First-principles data

One H2 molecule in non-crystalline La2Si2O7 (at one cell's bottleneck, in a ring of 2 La, 4 Si and 6 O atoms, centred 1.79 Å from the nearest atom of the undisturbed glass, closest contact H to O 2.05 Å) was studied in r2SCAN+rVV10 (remark: a learned potential made the glass; bonds of the glass change), where its length of the hop over the barrier equals 2.5 Å, its largest net move of an atom of the glass in the hop over the barrier equals 0.7 Å, its barrier of that single hop from its shallower side (at coarser settings) equals 0.16 eV and its barrier of that single hop from its deeper side (at coarser settings) equals 0.41 eV.
One Kr atom in non-crystalline Al3O3N (at one cell's bottleneck, in a ring of 5 Al, 3 N and 2 O atoms, centred 1.85 Å from the nearest atom of the undisturbed glass, closest contact Kr to Al 2.33 Å) was studied in r2SCAN+rVV10 (remark: a learned potential made the glass; bonds of the glass change; a lower path may be missing), where its length of the hop over the barrier equals 3.7 Å, its largest net move of an atom of the glass in the hop over the barrier equals 1.1 Å, its barrier of that single hop from its shallower side (at coarser settings) equals 0.72 eV and its barrier of that single hop from its deeper side (at coarser settings) equals 3.32 eV.
Within r2SCAN+rVV10, one CH4 molecule in amorphous GeSe2 (at one cell's bottleneck, centred 2.25 Å from the nearest atom of the undisturbed glass, closest contact H to Se 2.77 Å) (remark: a learned potential made the glass) is found to have a length of the hop over the barrier of 7.2 Å, a largest net move of an atom of the glass in the hop over the barrier of 0.5 Å, a barrier of that single hop from its shallower side (at coarser settings) of 0.84 eV and a barrier of that single hop from its deeper side (at coarser settings) of 1.01 eV.
One Cl2 molecule in amorphous SiO2 structure of typical density obtained via bond-switching moves (at one cell's bottleneck, in a ring of 8 Si and 8 O atoms, centred 2.08 Å from the nearest atom of the undisturbed glass, closest contact Cl to O 2.68 Å) was studied in r2SCAN+rVV10 (remark: the glass is a bond-switching model), where its length of the hop over the barrier equals 6.0 Å, its largest net move of an atom of the glass in the hop over the barrier equals 0.3 Å, its barrier of that single hop from its shallower side (at coarser settings) equals 1.56 eV and its barrier of that single hop from its deeper side (at coarser settings) equals 1.91 eV.